Calculations on a Zn atom (bonded to 4 O; 2.85 Å from the defect) at an O vacancy (charge +2; the missing O was bonded to 3 Zn; nearest metals Zn at 2.1 Å, Zn at 2.2 Å, Zn at 2.8 Å, Zn at 2.8 Å and Zn at 3.2 Å) in amorphous oxide of In and Zn in the atomic ratio 1:2 with r2SCAN meta-GGA (remark: such values missed their lab check; a learned potential made the glass; the sign means little, as η is near 1) yield a quadrupole coupling C_Q of ⁶⁷Zn of -20.3 MHz and a field-gradient asymmetry η of 0.98.

With r2SCAN meta-GGA, we obtain for a Zn atom (bonded to 4 O; 3.66 Å from the defect) at an O vacancy (charge 0; the missing O was bonded to 2 In and 2 Zn; nearest metals Zn at 1.6 Å, Zn at 1.8 Å, In at 1.8 Å, In at 2.5 Å and Zn at 3.7 Å) in non-crystalline In–Ga–Zn oxide with [In]:[Ga]:[Zn] = 3:1:1 (remark: such values missed their lab check; a learned potential made the glass) a quadrupole coupling C_Q of ⁶⁷Zn of -30.5 MHz and a field-gradient asymmetry η of 0.12.

With HSE06 on r²SCAN geometries, we obtain for a Zn atom (bonded to 4 O; 3.70 Å from the defect) at interstitial H (charge -1; as H on metal; nearest metals Zn at 1.6 Å, Zn at 2.0 Å, Zn at 3.2 Å, Ga at 3.2 Å and Zn at 3.5 Å) in amorphous Ga-Zn oxide (Ga:Zn = 1:1) (remark: such values missed their lab check; a learned potential made the glass; usually not the lowest form at this charge) a quadrupole coupling C_Q of ⁶⁷Zn of 19.8 MHz.

Calculations on a Zn atom (bonded to 4 O; to 5 O without the defect; 2.28 Å from the defect) at an O vacancy holding one H (charge -1; as H on metal; the missing O was bonded to 1 Ga and 3 Zn; nearest metals Ga at 1.7 Å, Zn at 1.8 Å, Zn at 2.3 Å, Zn at 2.6 Å and Zn at 3.1 Å) in amorphous Ga-Zn oxide (Ga:Zn = 1:5) with r2SCAN meta-GGA (remark: such values missed their lab check; a learned potential made the glass; it may ionize in a larger cell; metals trap two of the electrons, and in HSE06 such forms are almost never as stable as charge +1) yield a quadrupole coupling C_Q of ⁶⁷Zn of 22.7 MHz and a field-gradient asymmetry η of 0.45.

With r2SCAN meta-GGA, we obtain for a Zn atom (bonded to 5 O at 2.03 to 2.17 Å) in amorphous Ga-Zn oxide (Ga:Zn = 2:1) (defect-free, quenched sample 3) (remark: such values missed their lab check; a learned potential made the glass) a quadrupole coupling C_Q of ⁶⁷Zn of 18.2 MHz and a field-gradient asymmetry η of 0.63.

With r2SCAN meta-GGA, we obtain for a Zn atom (bonded to 4 O; 3.76 Å from the defect) at an O vacancy (charge 0; the missing O was bonded to 1 Ga and 3 Zn; nearest metals Zn at 1.5 Å, Ga at 2.2 Å, Zn at 2.4 Å, Zn at 2.6 Å and Ga at 3.1 Å) in non-crystalline In–Ga–Zn oxide with [In]:[Ga]:[Zn] = 1:3:6 (remark: such values missed their lab check; a learned potential made the glass; it may ionize in a larger cell) a quadrupole coupling C_Q of ⁶⁷Zn of 21.5 MHz and a field-gradient asymmetry η of 0.12.

With HSE06 on r²SCAN geometries, we obtain for a Zn atom (bonded to 4 O at 1.95 to 2.01 Å) in amorphous In-Zn oxide (In:Zn = 1:5) (defect-free, quenched sample 4) (remark: such values missed their lab check; a learned potential made the glass) a quadrupole coupling C_Q of ⁶⁷Zn of 15.8 MHz.

Calculations on a Zn atom (bonded to 4 O at 1.88 to 2.11 Å) in amorphous In-Ga-Zn oxide (In:Ga:Zn = 1:2:1) (defect-free, quenched sample 8) with HSE06 on r²SCAN geometries (remark: such values missed their lab check; a learned potential made the glass; the sign means little, as η is near 1) yield a quadrupole coupling C_Q of ⁶⁷Zn of 24.3 MHz.

With r2SCAN meta-GGA, we obtain for a Zn atom (bonded to 4 O; 3.90 Å from the defect) at an O vacancy holding one H (charge +1; as H on metal; the missing O was bonded to 2 In and 2 Zn; nearest metals Zn at 1.8 Å, In at 2.0 Å, In at 2.5 Å, Zn at 2.7 Å and In at 3.5 Å) in amorphous In-Ga-Zn oxide (In:Ga:Zn = 2:1:3) (remark: such values missed their lab check; a learned potential made the glass) a quadrupole coupling C_Q of ⁶⁷Zn of -19.2 MHz and a field-gradient asymmetry η of 0.38.

With HSE06 on r²SCAN geometries, we obtain for a Zn atom (bonded to 4 O at 1.96 to 2.12 Å) in non-crystalline In–Ga–Zn oxide with [In]:[Ga]:[Zn] = 2:1:2 (defect-free, melt-quenched sample 7) (remark: such values missed their lab check; a learned potential made the glass) a quadrupole coupling C_Q of ⁶⁷Zn of -19.1 MHz.

With HSE06 on r²SCAN geometries, we obtain for a Zn atom (bonded to 4 O; 3.86 Å from the defect) at an O vacancy with one H 2.8 Å away (charge -1; as H on metal; the missing O was bonded to 3 Ga; the metals nearest to the vacant site are Ga at 1.5 Å, Ga at 1.6 Å, Ga at 2.5 Å, Zn at 3.3 Å and Zn at 3.7 Å) in amorphous Ga-Zn oxide (Ga:Zn = 1:2) (remark: such values missed their lab check; a learned potential made the glass; metals trap two of the electrons, and in HSE06 such forms are almost never as stable as charge +1) a quadrupole coupling C_Q of ⁶⁷Zn of 28.2 MHz.

Calculations on a Zn atom (bonded to 5 O; 3.68 Å from the defect) at an O vacancy (charge +2; the missing O was bonded to 2 In, 1 Ga and 1 Zn; nearest metals In at 2.4 Å, In at 2.5 Å, Ga at 2.6 Å, Zn at 2.9 Å and Zn at 3.0 Å) in amorphous In-Ga-Zn oxide (In:Ga:Zn = 3:2:1) with LAK on r²SCAN geometries (remark: such values missed their lab check; a learned potential made the glass) yield a quadrupole coupling C_Q of ⁶⁷Zn of 8.4 MHz.

With HSE06 on r²SCAN geometries, we obtain for a Zn atom (neighbours O at 1.96, 1.99 and 2.04 Å; H at 1.67 Å; nearest metal Zn at 2.83 Å; 1.67 Å from the defect) at an O vacancy holding two H (charge 0; as two H on metals; the missing O was bonded to 4 Zn; nearest metals Zn at 1.7 Å, Zn at 2.0 Å, Zn at 2.5 Å, Zn at 3.1 Å and Zn at 3.4 Å) in amorphous oxide of In and Zn in the atomic ratio 1:3 (remark: such values missed their lab check; a learned potential made the glass; includes a lasting rearrangement of the glass) a quadrupole coupling C_Q of ⁶⁷Zn of -8.5 MHz and a field-gradient asymmetry η of 0.61.

With r2SCAN meta-GGA, we obtain for a Zn atom (bonded to 4 O and 1 H; to 4 O without the defect; 1.74 Å from the defect) at an O vacancy holding one H (charge -1; as H on metal; the missing O was bonded to 2 In and 1 Zn; nearest metals In at 1.4 Å, In at 2.0 Å, Zn at 3.1 Å, Zn at 3.2 Å and In at 3.7 Å) in amorphous oxide of In and Zn in the atomic ratio 2:1 (remark: such values missed their lab check; a learned potential made the glass; metals trap two of the electrons, and in HSE06 such forms are almost never as stable as charge +1; includes a lasting rearrangement of the glass; the sign means little, as η is near 1) a quadrupole coupling C_Q of ⁶⁷Zn of 14.1 MHz and a field-gradient asymmetry η of 0.90.

With HSE06 on r²SCAN geometries, we obtain for a Zn atom (bonded to 5 O; 3.31 Å from the defect) at an O vacancy holding one H (charge -1; as H on metal; the missing O was bonded to 1 In, 1 Ga and 1 Zn; nearest metals Zn at 1.5 Å, In at 2.1 Å, Ga at 2.5 Å, Zn at 3.3 Å and Zn at 3.4 Å) in amorphous In-Ga-Zn oxide (In:Ga:Zn = 5:1:3) (remark: such values missed their lab check; a learned potential made the glass; it may ionize in a larger cell; metals trap two of the electrons, and in HSE06 such forms are almost never as stable as charge +1) a quadrupole coupling C_Q of ⁶⁷Zn of 18.6 MHz.

With r2SCAN meta-GGA, we obtain for a Zn atom (bonded to 5 O at 1.90 to 2.37 Å) in non-crystalline In–Ga–Zn oxide with [In]:[Ga]:[Zn] = 2:3:1 (defect-free, melt-quenched sample 3) (remark: such values missed their lab check; a learned potential made the glass) a quadrupole coupling C_Q of ⁶⁷Zn of -23.2 MHz and a field-gradient asymmetry η of 0.49.

Calculations on a Zn atom (bonded to 5 O at 2.00 to 2.13 Å) in amorphous In-Ga-Zn oxide (In:Ga:Zn = 4:1:1) (defect-free, quenched sample 7) with HSE06 on r²SCAN geometries (remark: such values missed their lab check; a learned potential made the glass) yield a quadrupole coupling C_Q of ⁶⁷Zn of -11.1 MHz.

Calculations on a Zn atom (bonded to 4 O; 3.12 Å from the defect) at an O vacancy with one H 3.0 Å away (charge -1; as H on metal; the missing O was bonded to 1 In and 2 Zn; the metals nearest to the vacant site are In at 1.5 Å, Zn at 1.7 Å, Zn at 2.6 Å, Ga at 3.1 Å and Zn at 3.1 Å) in non-crystalline In–Ga–Zn oxide with [In]:[Ga]:[Zn] = 1:1:4 with HSE06 on r²SCAN geometries (remark: such values missed their lab check; a learned potential made the glass; metals trap two of the electrons, and in HSE06 such forms are almost never as stable as charge +1) yield a quadrupole coupling C_Q of ⁶⁷Zn of 23.1 MHz.

With LAK on r²SCAN geometries, we obtain for a Zn atom (bonded to 4 O; 3.98 Å from the defect) at an O vacancy holding one H (charge +1; as H on metal; the missing O was bonded to 3 In and 1 Zn; nearest metals Zn at 2.0 Å, In at 2.3 Å, In at 2.4 Å, In at 2.8 Å and In at 2.8 Å) in amorphous In-Ga-Zn oxide (In:Ga:Zn = 5:1:6) (remark: such values missed their lab check; a learned potential made the glass) a quadrupole coupling C_Q of ⁶⁷Zn of -13.0 MHz.

With LAK on r²SCAN geometries, we obtain for a Zn atom (bonded to 3 O; to 4 O without the defect; 2.17 Å from the defect) at an O vacancy holding one H (charge +1; as H on metal; the missing O was bonded to 1 Ga and 3 Zn; nearest metals Zn at 1.8 Å, Zn at 1.8 Å, Zn at 2.2 Å, Ga at 2.7 Å and Zn at 3.3 Å) in amorphous In-Ga-Zn oxide (In:Ga:Zn = 1:1:2) (remark: such values missed their lab check; a learned potential made the glass) a quadrupole coupling C_Q of ⁶⁷Zn of 45.9 MHz.

With LAK on r²SCAN geometries, we obtain for a Zn atom (bonded to 5 O; 2.88 Å from the defect) at interstitial H (charge +1; as a hydroxyl; nearest metals Zn at 2.3 Å, In at 2.6 Å, Ga at 2.8 Å, Zn at 2.9 Å and Ga at 2.9 Å) in non-crystalline In–Ga–Zn oxide with [In]:[Ga]:[Zn] = 1:3:2 (remark: such values missed their lab check; a learned potential made the glass; includes a lasting rearrangement of the glass) a quadrupole coupling C_Q of ⁶⁷Zn of -27.1 MHz.

With HSE06 on r²SCAN geometries, we obtain for a Zn atom (bonded to 5 O at 1.91 to 2.50 Å) in non-crystalline In–Ga–Zn oxide with [In]:[Ga]:[Zn] = 1:4:1 (defect-free, melt-quenched sample 7) (remark: such values missed their lab check; a learned potential made the glass) a quadrupole coupling C_Q of ⁶⁷Zn of -30.1 MHz.

With HSE06 on r²SCAN geometries, we obtain for a Zn atom (bonded to 4 O; 3.74 Å from the defect) at interstitial H (charge -1; as a hydroxyl; nearest metals Ga at 2.3 Å, Zn at 2.5 Å, In at 2.6 Å, In at 2.8 Å and Zn at 2.8 Å) in non-crystalline In–Ga–Zn oxide with [In]:[Ga]:[Zn] = 3:1:2 (remark: such values missed their lab check; a learned potential made the glass; it may ionize in a larger cell; metals trap two of the electrons, and in HSE06 such forms are almost never as stable as charge +1; the sign means little, as η is near 1) a quadrupole coupling C_Q of ⁶⁷Zn of -23.4 MHz.

With HSE06 on r²SCAN geometries, we obtain for a Zn atom (bonded to 4 O; 3.40 Å from the defect) at an O vacancy with one H 2.1 Å away (charge -1; as H on metal; the missing O was bonded to 2 In, 1 Ga and 1 Zn; the metals nearest to the vacant site are In at 1.3 Å, In at 2.1 Å, Ga at 2.3 Å, Zn at 2.7 Å and Ga at 3.4 Å) in InGaZnO<sub>4</sub> quenched into the amorphous state at 3 K ps⁻¹ (remark: such values missed their lab check; a learned potential made the glass; metals trap two of the electrons, and in HSE06 such forms are almost never as stable as charge +1) a quadrupole coupling C_Q of ⁶⁷Zn of 22.4 MHz.

Calculations on a Zn atom (bonded to 4 O; 3.76 Å from the defect) at an O vacancy with one H 2.1 Å away (charge -1; as H on metal; the missing O was bonded to 3 Ga; the metals nearest to the vacant site are Ga at 1.5 Å, Ga at 1.7 Å, Ga at 2.5 Å, Ga at 3.5 Å and Zn at 3.5 Å) in amorphous oxide of Ga and Zn in the atomic ratio 5:1 with HSE06 on r²SCAN geometries (remark: such values missed their lab check; a learned potential made the glass; metals trap two of the electrons) yield a quadrupole coupling C_Q of ⁶⁷Zn of 28.8 MHz.